Within HSE06, interstitial H in amorphous InGaZnO4 (168-atom sample no. 5) (remark: a learned potential made the glass; not checked against measurements; the RPA puts such levels lower in energy) is found to have a level depth EC − ε(+1/-1) with each charge at its own most stable site (charge -1 limited to the hydride form) of -0.72 eV and a defect level +1/-1 below EC (positive = below the CBM), with each charge state at its minimum-energy site of -0.25 eV.
One NO molecule in vitreous SiO₂ (most favorable site in one cell, center to nearest glass atom 2.96 Å before insertion, shortest contact after insertion 2.77 Å for N–O) was studied in rev-vdW-DF2 on r2SCAN+rVV10 geometries (remark: not checked against measurements; a learned potential made the glass; the search can miss sites where the gas takes an electron or reacts), where its incorporation energy E_inc (free-gas reference, negative means bound) equals -0.28 eV.